Computed values

- gaseous MoMeF3⁺, cation of: trifluoro(methyl)molybdenum: ωB97M-V//ωB97X-D3(BJ) ground-state spin multiplicity 2